DFT results

With GGA-PBEsol, we obtain for the (001) surface of TiTaO4 (P2/c) (5.0 Å film) a density of states within about 0.2 eV of the Fermi level of 0.307 states/eV per atom, a spin polarisation near the Fermi level of 18.76 % and a largest spin moment on one atom of 0.287 μB. Calculations on a (110) slab of tetragonal intermetallic Fe2PtAu (P4/mmm) (5.7 Å thick) with rMS-RPBEl yield a density of states within about 0.2 eV of the Fermi level of 0.648 states/eV per atom, a spin polarisation near the Fermi level of -47.80 % and a largest spin moment on one atom of 3.233 μB. With HSE, we obtain for tetragonal BaFeSi3 (barium iron silicide) (I4mm) a density of states within about 0.2 eV of the Fermi level of 0.502 states/eV per atom. Calculations on the (110) surface of YScAgCu (P4mm) (7.2 Å film) with r2SCAN+SOC yield a density of states within about 0.2 eV of the Fermi level of 0.822 states/eV per atom. Calculations on a sheet of Ge2Si3C5 (Imm2) (2 layers) with rVV10 yield a density of states within about 0.2 eV of the Fermi level of 0.140 states/eV per atom. With r2SCAN+SOC, we obtain for the (100) surface of Ba3In2Ge2 (Immm) (11.2 Å film) a density of states within about 0.2 eV of the Fermi level of 0.963 states/eV per atom. With GGA-PBEsol, we obtain for a (010) slab of monoclinic NiPS (P21/c) (8.2 Å thick) a density of states within about 0.2 eV of the Fermi level of 0.392 states/eV per atom. Calculations on rhombohedral intermetallic Co3Cu2Al2 (R3m) with N12 yield a density of states within about 0.2 eV of the Fermi level of 0.856 states/eV per atom, a spin polarisation near the Fermi level of -53.27 % and a largest spin moment on one atom of 1.613 μB.